When Cd at the Al position (CdAl) (next to 10 Al and 3 Co) in hexagonal Co₂Al₅ [P6₃/mmc] (on 1 of 20 sublattice sites) is calculated with SOGGA, the density of states within about 0.4 eV of the Fermi level is 0.376 states/eV per atom.
When Sn2CGe [Pmc21] is calculated with MS2, the density of states within about 0.4 eV of the Fermi level is 0.101 states/eV per atom.
When a neutral Ge self-interstitial (Geᵢ) in hexagonal Rh₂Zn₄GeSi [P6̄m2] (cell size N_atoms = 32) is calculated with r2SCAN-L (remark: doubtful: the average over energy may be far from the value at the Fermi level itself, and can even change the other way), the density of states within about 0.4 eV of the Fermi level is 0.248 states/eV per atom.
We ran HISS on monoclinic Ba₃Rh₇B₂ [C2/m] and found that its density of states within about 0.4 eV of the Fermi level is 0.412 states/eV per atom.
When Ta at the Ti position (TaTi) (next to 4 Al and 8 Co) in orthorhombic Ti₂NbCo₆Al₃ [Pmm2] (on 1 of 8 sublattice sites) is calculated with DFT (PBEsol), the density of states within about 0.4 eV of the Fermi level is 0.782 states/eV per atom.
We ran optB88-vdW on Ir at the Co position (IrCo) in Heusler NbCo₂Al [Fm3̄m] (on 1 of 16 sublattice sites) and found that its density of states within about 0.4 eV of the Fermi level is 0.579 states/eV per atom, its spin polarisation near the Fermi level is -0.99 %, its net spin moment of the cell is 15.85 μB and its largest spin moment on one atom is 1.061 μB.
We ran r2SCAN+rVV10 on a neutral S-on-Pt antisite defect (SPt) (next to 5 Se and 1 Te) in monoclinic Pt₄SSe₄Te₃ [Cm] (cell size N_atoms = 24) and found that its density of states within about 0.4 eV of the Fermi level is 0.260 states/eV per atom.
When Ag at the In position (AgIn) in cubic Pd₇In [Fm3̄m] (on 1 of 4 sublattice sites) is calculated with HSE06 hybrid DFT, the density of states within about 0.4 eV of the Fermi level is 0.943 states/eV per atom.
When Pb substituting for In in MnRh2In [Fm-3m] (1 in 8) is calculated with HSE06 hybrid DFT (remark: not the ground state), the density of states within about 0.4 eV of the Fermi level is 0.224 states/eV per atom, the spin polarisation near the Fermi level is -14.17 % and the largest spin moment on one atom is 4.345 μB.
When orthorhombic TaNb₂Mo₂Si₁₀ [Fmmm] is calculated with HSE06 hybrid DFT, the density of states within about 0.4 eV of the Fermi level is 0.227 states/eV per atom.
We ran HSE06 hybrid DFT on Cu substituting for Pt in BaPt4Ge12 [Im-3] (1 in 8) and found that its density of states within about 0.4 eV of the Fermi level is 0.403 states/eV per atom.
When 9R-BaRuO₃ [R3̄m] is calculated with DFT-LDA, the density of states within about 0.4 eV of the Fermi level is 0.607 states/eV per atom.
We ran r2SCAN meta-GGA on Co2Ni [I41/amd] and found that its density of states within about 0.4 eV of the Fermi level is 0.865 states/eV per atom, its spin polarisation near the Fermi level is -68.87 % and its largest spin moment on one atom is 1.994 μB.
When a neutral Ni vacancy (site 1 of 4) in ZrNi8Zn3 [P3m1] (36-atom cell) is calculated with r2SCAN+rVV10, the density of states within about 0.4 eV of the Fermi level is 0.931 states/eV per atom.
When monoclinic Ba₃Pt₇B₂ [C2/m] is calculated with EV93, the density of states within about 0.4 eV of the Fermi level is 0.281 states/eV per atom.
When Ta at the Os position (TaOs) in rhombohedral Li₂NbOsO₆ [R3̄] (on 1 of 4 sublattice sites) is calculated with r2SCAN meta-GGA (remark: not the ground state), the density of states within about 0.4 eV of the Fermi level is 0.093 states/eV per atom, the spin polarisation near the Fermi level is 73.66 %, the net spin moment of the cell is 8.987 μB and the largest spin moment on one atom is 1.331 μB.